Computed values

When a Zn atom (bonded to 4 O; to 5 O without the defect; 2.47 Å from the defect) at interstitial H (charge -1; as a hydroxyl; nearest metals Zn at 2.5 Å, In at 2.5 Å, In at 2.7 Å, Zn at 2.7 Å and Zn at 2.8 Å) in a-InGaZnO4 (cooling rate 270 K/ps) is calculated with r2SCAN (remark: not checked against measurements; a learned potential made the glass; the structure isn't a minimum in HSE06; it may ionize in a larger cell; metals trap two of the electrons, and in HSE06 such forms are almost never as stable as charge +1; includes a lasting rearrangement of the glass; without the cell's charged background, about 0.2 eV higher per unit of positive charge; with the core hole its sign may differ), the Zn 1s binding energy shift without final-state effects, relative to the Zn average in the defect-free film is 0.60 eV and the Zn 1s binding energy shift in the initial-state approximation, relative to the same atom without the defect is 0.25 eV.